DFT results

[r2SCAN meta-GGA] Cd₂MgO₈Zn₅ (Pm, #6): E_f = -1.7 eV/atom
[WC] Pt₃Ti₅ (Cmmm, #65): mean density of states in a window of roughly ±0.4 eV centred on EF = 1.304 states/eV per atom
[BEEF-vdW] Ge₄HfNb₄Ti₂Zr (Amm2, #38) (remark: doubtful: it includes the strain energy of another functional's geometry): E_f = -0.5 eV/atom
[HSE06 hybrid DFT] S₅Te₃Zn₈ (P3m1, #156), Zn-site Cd (site 6 of 8), 1/32 substitution: computed maximum gap around the Fermi energy = 1.126 eV, computed energy gap between occupied and unoccupied states = 1.126 eV
[HSE06 hybrid DFT] Nb₂Ni₉Ti₂Zr₂ (P1, #1) (remark: doubtful: it includes the strain energy of another functional's geometry): E_f = -0.2 eV/atom
[r2SCAN meta-GGA] In2Ga2AsSb3 (P3m1), Se substituting for As, 1 in 4 (remark: doubtful: the k-mesh, or the interpolation on it, may be too coarse): doped-site bond distance d_avg, averaged over the 4 nearest neighbours = 2.772 Å
[BEEF-vdW] Co₂Ge₂MoSiTi₃ (Pm, #6): volume per atom = 14 Å³ per atom
[HSE06 hybrid DFT] RbCaCO3F (P-6m2), (11-20) surface, 7.7 Å film: electron affinity (EA) = 1.4 eV
[rVV10] WReSe4 (Pmmn) (remark: without LO-TO splitting): ω_max(Γ) = 262 cm-1
[r2SCAN meta-GGA] Cl₂HgO₂Pb₂(010) surface (C2/m, #12), film 3.9 angstroms in thickness: surface energy γ = 0.3 J m-2
[DFT (PBEsol)] BiCoCuIn(110) surface (Pmc2₁, #26), film 9.7 angstroms in thickness: workfunction = 4.1 eV
[PBEsol+D3] Ba₂SeTe(112̄0) surface (R3̄m, #166), film 9.5 angstroms in thickness: electron affinity (EA) = 1.6 eV
[HLE17] AgAl₃(101) surface (P4/nmm, #129), film 11.3 angstroms in thickness (remark: doubtful): mean density of states in a window of roughly ±0.2 eV centred on EF = 0.385 states/eV per atom
[DFT-LDA] Al₃GeMnSiY₃ (P6̄, #174): E_f = -0.7 eV/atom
[DFT (PBEsol)] CuI2Br (P21/m): θD^el = 139.5 K
[r2SCAN meta-GGA] TiV8Mo3 (P3m1), Mn substituting for V (site 1 of 4), 1 in 24: substitutional energy = -0.2 eV